When trigonal BaCaIn₂Sn₂ [P3̄m1] is calculated with DFT (r2SCAN), the 400–700 nm absorption cross section per volume of a sphere in water in the small-particle limit is 12 μm²/μm³ and the 700–1350 nm absorption cross section per volume of a sphere in water in the small-particle limit is 6.3 μm²/μm³.